With r2SCAN's bands fitted to HSE06's (with spin-orbit coupling), we obtain for Rb2Zn3SiAs4 in C222, #21 an Eg of the adopted band structure in HSE06 with spin-orbit interaction of 0.83 eV.

Calculations on a (01-11) slab of LaGa2H2 (lanthanum gallium hydride) in P-3m1, #164 with r²SCAN yield a surface energy per unit area of 0.68 J m⁻².

With r2SCAN+rVV10, for the best-conducting or the mean polarisation, we obtain for Li2Sr3Nb4O13 (lithium strontium niobium oxide) in I4/mmm, #139 an Epl of the lowest plasmon mode (best-conducting or average polarization) of 1.79 eV.

Calculations on clinoenstatite-type MgGeO3 with r²SCAN yield a calculated density of 4.43 g/cm^3, an energy above the lowest-energy combination of other phases of -8 meV per atom and a cohesive energy (E_coh) of 5.17 eV per atom. In experiments on MgGeO3 (ilmenite, R-3), the density is 4.97 g/cm³.

Calculations on Pt2Sc2O7 in Fd-3m with r²SCAN yield a modulus of rigidity (G) of 116 GPa and a Young's modulus of 297 GPa.

Calculations on Zr3Nb2Ge3 (zirconium niobium germanide) in P6_3/mcm, #193 with r²SCAN yield a ρ(300 K) for 8 nm × 8 nm wire (r2SCAN, SOC-corrected where applicable) of 40.8 μΩ cm, a r2SCAN Drude scattering time τ of electrons at 300 K, including any SOC correction of 10.8 fs, a phonon-limited resistivity at 77 K from the Ziman formula (r2SCAN, including any spin-orbit correction) of 9.09 μΩ cm, a ħω_p (r2SCAN, incl. any SOC correction) of 2.71 eV, a phonon-limited TCR at 300 K (r2SCAN, including any SOC correction) of 0.366 % per K and a resistivity anisotropy ρ_max/ρ_min (r2SCAN, with any spin-orbit correction) of 3.31.

With r²SCAN, we obtain for the La-Ni-Ga compound La2Ni3Ga in R-3m, #166 a calculated density of 8.25 g/cm^3, an energy above the lowest-energy combination of other phases of 122 meV per atom, a cohesive energy (E_coh) of 4.43 eV per atom and a DOS(EF) of 1.00 per eV per atom.

With Meep, on r2SCAN, we obtain for the Sc-Co-Pt compound Sc4CoPt in I422, #97 a WGP extinction ratio at 365 nm of 22.1 dB and a wire-grid transmittance T at λ = 365 nm of 65 %.

Calculations on In2GeSe in I-42d, #122 (start: r²SCAN) with G0W0's levels and their symmetry (from r2SCAN, with HSE06's spin-orbit coupling) yield a G₀W₀ margin of the topological class of 0.32 eV and a signed inversion gap at the G0W0 level (negative when bands are inverted) of 0.32 eV.

Calculations on YInS3 (yttrium indium sulfide) in Pnma, #62 with r²SCAN yield a calculated density of 4.50 g/cm^3, an energy above the lowest-energy combination of other phases of 54 meV per atom and a cohesive energy (E_coh) of 4.61 eV per atom.

Calculations on Pb4SnS5 (lead tin sulfide) in I4/mmm, #139 with HSE06 yield an E_f of -0.52 eV per atom.

With r²SCAN, we obtain for the Mg-Pd-In compound Mg5Pd2In4 in Pbam, #55 an E_f of -0.38 eV per atom.

With HSE06, we obtain for Cu2Te3 (copper telluride) in C2/m, #12 a volume of 24.0 Å^3/atom.

Calculations on wurtzite MgSe in P6_3mc, #186 with DD-RSH-CAM with spin-orbit coupling yield a calculated bandgap difference (lowest direct − fundamental, DD-RSH-CAM) of 0.00 eV.

With r²SCAN, we obtain for hexagonal ZnS (21-30) a surface energy per unit area of 0.51 J m⁻².

With r²SCAN, we obtain for Au6Cd8Al in R-3 a calculated energy band gap of 0.00 eV.